DFT results

supported Au_6 cluster on bare TiN(111), Ti-terminated, lowest heaped or upright form by PBEsol (remark: the slab's magnetism may be an artefact) → shortest Au-Au bond length in the cluster 2.75 Å, minimum distance to surface Ti atoms 2.60 Å, sum of the Bader charges of the cluster atoms -3.91 e, net Hirshfeld spin moment of the cluster 0.0 μB, adhesion energy relative to the free cluster frozen in its supported geometry (positive = bound) 16.96 eV